Simulation summary

HISS gives an ordinary N atom close to the interface between Si3N4 and the underlying Si(001) (0.1 Å into the Si from interface 1, total charge +1, reaction: H in a bond of the channel → H on the interface's N) (remark: one path at one site in one model; the products have a lower arrangement; not checked against measurements) a reverse barrier of 1.44 eV and a ΔE_rxn of -0.13 eV.

r2SCAN+rVV10 predicts that 5-atom Bi cluster on CH3-covered Si(111) with full coverage of one CH3 on each top-layer Si atom (most stable isomer lying flat on the surface) has a d_min(Bi-Bi) in the cluster of 2.83 angstrom, a shortest distance to a surface H atom of 3.41 angstrom, a Q_Bader of the cluster of -0.05 e, a cluster net spin magnetic moment from Hirshfeld analysis of 0.8 μB and an energy to detach the cluster from the support with its shape held frozen (positive if bound) of 0.71 eV.

HSE06 predicts that In on Ga's site next to Li on Ga's site in wurtzite GaN in P63mc (charge 0, spin 1, about C1 symmetry, nucleus: N with 3 Ga at 1.94 to 1.95 Å and 1 Li at 2.24 Å, 3.55 Å from the atom with the most spin) has an isotropic hyperfine parameter A_iso of ¹⁴N of 13.4 MHz, an axial part b of the ¹⁴N hyperfine interaction (A∥ = a_iso + 2b) of 17.3 MHz, a ¹⁴N nuclear quadrupole coupling constant of 4.12 MHz, an EFG asymmetry (Vxx − Vyy)/Vzz of 0.05, a net spin within the atom's Voronoi cell of 0.743 electrons and a s contribution to the site's PAW-sphere spin magnetisation of 0.019 electrons.

r2SCAN molecular dynamics gives one impact of a neutral 50 eV Ar atom on bare Al(100) (incident along the normal, aimed at a point 0.1 Å from the highest Al atom, on a line that passes 0.10 Å from Al at the top and 1.90 Å from Al 2.1 Å below the top, slab at 0 K, depths below the host's highest atom, negative above it) (remark: one trajectory, not a mean) a distance between the projectile and the closest atom at time 0.8 fs of 3.87 angstrom, a distance between the projectile and the closest atom at time 5 fs of 3.22 angstrom, a distance between the projectile and the closest atom at time 9.2 fs of 2.57 angstrom, a distance between the projectile and the closest atom at time 13.4 fs of 1.94 angstrom, a distance between the projectile and the closest atom at time 18 fs of 1.39 angstrom and a distance between the projectile and the closest atom at time 19.1 fs of 1.34 angstrom.

PBEsol ΔSCF on r2SCAN geometries predicts that Si on the Hf site paired with W on the Hf site in monoclinic HfO2 in P2_1/c (charge +2, atom: O with 1 W at 1.87 Å and 2 Hf at 2.30 to 2.35 Å, 1.9 Å from the defect) (remark: such values missed their lab check) has an O 1s XPS chemical shift vs. the equivalent site in the defect-free crystal of 0.39 eV and a ΔEB(O 1s) relative to the perfect-crystal O site average of 0.63 eV.

HISS predicts that an O vacancy near the Al2O3/In-terminated InAs(001) interface (1.8 Å into the amorphous Al2O3 from interface 2, the lower cation-terminated (001) face of InAs against Al2O3, at a site bonded to 3 Al) (remark: one site in one model; shallow levels aren't counted; the defect moves or rebonds away from this site; a lower structure may be missing) has a sole stable charge state within the InAs band gap of 2 e.

HISS gives an O vacancy with added H and OH near the interface of HfO2/SiO2 on Si(001) (a-SiO2, 0.1 Å from interface 1 = upper Si(001) surface in contact with SiO2) (remark: one site in one model; a metastable level in HSE06; a lower structure may be missing; the same calculation in HSE06 missed its lab check) a (+2/+1) charge transition level above the Si VBM of 0.17 eV.

r2SCAN predicts that an O atom (neighbours Ga at 1.85 Å (which has 4 O), Zn at 1.91 Å (3 O), Zn at 1.99 Å (4 O); 3.46 Å from the defect) at an O vacancy holding one H (charge 0; as H on metal; the missing O was bonded to 4 Zn; nearest metals Zn at 1.9 Å, Zn at 1.9 Å, Zn at 2.2 Å, Zn at 2.7 Å and Zn at 2.9 Å) in amorphous Ga-Zn mixed oxide with a molar Ga-to-Zn ratio of 1:5 (remark: a learned potential made the glass; it may ionize in a larger cell; this form is never the stable one in HSE06) has an atomic s spin population ρs in the PAW sphere of 0.009 electrons and a p-orbital spin population in the atom's PAW sphere of 0.072 electrons.

r2SCAN gives Si on the Ga site paired with a Zn antisite on the Ga site in InGaZnO4 in P2/m (cation-ordered cell, M = 1 μB at charge +1, M = 0 μB at charge 0) (remark: one charge would lose its carrier to a band; this method missed its lab check) a trap level Et − Ev (1+/0) of -0.07 eV and a trap depth Ec − Et (1+/0) of 1.86 eV.

PW6B95-D3(BJ)//ωB97X-D3(BJ) predicts that the gas-phase reaction Hf(CH3O)(MeCp)2(CH3) + SiH(NH2)3 → HfH(CH3O)(MeCp)(CH3) + Si(NH2)3(cyclo[C(CH3)CHCHCHCH]) (second reactant: a molecular model of a hydride on nitride; surface modeled: silicon nitride) (remark: not checked against measurements; the saddle lies below the separated products; another of the model's groups binds in the highest saddle, which may lie too low) has an enthalpic barrier at 298 K from infinitely separated reactants along the singlet reaction path of 148.1 kJ/mol.

r2SCAN gives ZrO2 in P4_2/nmc (tetragonal cell, [100] tension, otherwise stress-free) a lowest normal-mode frequency of a small supercell at tensile strain ε = 1% (centre-of-mass translations omitted, negative for an unstable mode) of 2.26 THz.

RPBE ΔSCF on r2SCAN+rVV10 geometries gives a C atom (bonded to H, N and C, and to Ta of the surface; C-N 1.40 Å, C-C 1.43 Å, C-surface Ta 2.27 Å) of intact adsorbed pyridine on bare Ta(110) (coverage 0.81 per nm²) (remark: not checked against measurements) a core-level C 1s binding-energy shift (relative to C bonded to H, N and C in gaseous pyridine, after adding the adsorbate-free surface's work function) of -1.40 eV.

r2SCAN gives Cd diffusion via vacancies in Ti2AlN in P6_3/mmc (substitutional on the Al site, paired with V_Al) (remark: not checked against measurements; activation energies built on it missed their lab check) an activation energy for migration within the (001) plane of 0.77 eV and a highest saddle-point energy for solute jumps, relative to the most stable solute–vacancy pair of 0.69 eV.

HISS + one-dimensional multiphonon theory with HSE06 coupling predicts that La on the Al site in α-Al2O3 in R-3c (total magnetic moment 1 μB for q = +1 and 0 μB for q = 0) (remark: the carrier changes its orbital on the way; from an extrapolated curve; near or past the s-wave limit, so it only shows fast capture; such values missed their lab check badly, and real capture can be far faster) has a hole capture cross-section σp at 300 K via direct multiphonon emission, defect charge q = 0 before capture of 4.2e-14 cm².

ωB97M-V/SMD//B3LYP-D4 gives the third transition state in the aqueous cleavage of the B-N bond of B(NH2)2-NHB(NH2)2 (a cluster model of boron nitride) by HF (3 further explicit waters, etchant at 1 mol/L, associative path; at this point: H transfer) a Wiberg bond index of the B–N bond to the leaving group of 0.64, an intrinsic atomic orbital partial charge on the central boron atom of 0.86 e and a leaving N atom charge (IAO) of -0.71 e.

r2SCAN+rVV10 gives the band of the bend of OH bonded to Si (mixed with the rock of CH3 bonded to C; rock of CH3 bonded to N; the highest in wavenumber of 3 such; 2 modes per cell) at the reacting site before the step (O)2Hf(NEtMe)2* + H2O → (O)2Hf(NEtMe)(OH)* + HNEtMe (earlier: Hf(NEtMe)4 binds at O-H and loses NEtMe as HNEtMe, then the grafted group loses NEtMe as HNEtMe to another O-H) on amorphous SiO2 with 4.1 OH/nm² (simulation cell of 1.5 nm²) (remark: one small patch, and a learned potential made the glass) an assigned motion's contribution to the vibrational band of 35 %.

rev-vdW-DF2 gives the reaction Cu(dmap)2* → Cu(CH3N(CH3)CH2CH(CH2)O)(dmap)* + H* on Al-terminated θ-CuAl2(001) precovered with 1.6 dmap per nm² (1.83 nm² cell, dmap: 1-dimethylamino-2-propoxide) (remark: this method missed its lab check on clean surfaces' barriers; the layer rearranges into a higher form than its reference, and a lower one may exist; the surface itself rearranges) a forward activation barrier from the adsorbed reactant of 1.95 eV.

LC-ωPBE-D3(BJ)/SMD//B3LYP-D4 gives Ga–P bond scission in Ga(OH)2(H2O)-PH2, a molecular model of GaP, via acidic hydrolysis with H3O⁺ in water (hydrolysis, 1 extra explicit water, 1 M etchant) (remark: this method missed its lab check; includes the metal's uptake of water; the metal may hold too few waters; with so few waters the separated reactants lie too high, so the etchant seems too reactive) a product-complex free energy at 25 °C, referenced to the free reactants of -15.4 kJ/mol.

HSE06 on r2SCAN geometries gives an In atom (bonded to 5 O; to 6 O without the defect; 3.44 Å from the defect) at an O vacancy with one H 2.0 Å away (charge -1; as H on metal; the missing O was bonded to 1 In, 1 Ga and 1 Zn; the metals nearest to the vacant site are Zn at 1.6 Å, Ga at 1.7 Å, In at 2.3 Å, Zn at 3.4 Å and In at 3.4 Å) in non-crystalline In–Ga–Zn oxide with [In]:[Ga]:[Zn] = 5:1:6 (remark: such values missed their lab check, which had only other elements; a learned potential made the glass; it may ionize in a larger cell; metals trap two of the electrons, and in HSE06 such forms are almost never as stable as charge +1) an indium-115 quadrupolar coupling C_Q of -280 MHz.

r2SCAN gives NaCl in Fm-3m (tensile loading in the [111] direction, uniaxial stress state) (remark: past the first instability in r2SCAN) a ρv² of the slowest elastic wave at 22.5% elongation of -0.1 GPa, a ρv² of the slowest elastic wave at 25% elongation of -1.5 GPa, a ρv² of the slowest elastic wave at 27.5% elongation of -3.1 GPa and a ρv² of the slowest elastic wave at 42.5% elongation of -11.6 GPa.

RPBE//rev-vdW-DF2 gives the reaction 6 AlH3(N(CH3)3)(g) + RuO4(g) → RuAl6(s) + 6 N(CH3)3(g) + 5 H2(g) + 4 H2O(g) (remark: this method missed its lab check, putting depositions too far uphill) a reaction energy (electronic) of -9.44 eV, a ΔG at 200 °C with each gas at 1 bar of -13.87 eV, a ΔG at 300 °C with each gas at 1 bar of -14.87 eV and a ΔG at 400 °C with each gas at 1 bar of -15.87 eV.

r2SCAN predicts that Ni2Al3 in P-3m1 (D5₁₃ lattice, pulled along [10-10], other five stress components held at zero) has a lowest normal-mode frequency of a small supercell at tensile strain ε = 15% (centre-of-mass translations omitted, negative for an unstable mode) of 2.62 THz.

HSE06 gives a C atom (bonded to 1 O at 1.43 Å and 3 Si at 1.90 to 1.95 Å; 3.0 Å from the defect's centre; 0.8 Å into the 4H-SiC from the interface at the C face (000-1) of 4H-SiC) at interstitial H (charge +1; at the interface at the C face (000-1) of 4H-SiC) in a stack of nitrided SiO2 layer on the basal faces of 4H-SiC (remark: one small model of the interface) a ground-state intrinsic atomic orbital charge q_IAO of C of -0.55 e.

HISS predicts that Zr on the Ga site paired with the O vacancy in monoclinic Ga2O3 (Ga site: 6-fold O coordination, mean distance 2.00 Å, O site: 3-fold Ga coordination, mean distance 1.87 Å, net moment 0 μB (q = +1) and 1 μB (q = 0)) (remark: the pair isn't bound at some charges; this method missed its lab check) has a trap level Et − Ev (1+/0) of 4.81 eV and a trap depth Ec − Et (1+/0) of 0.58 eV.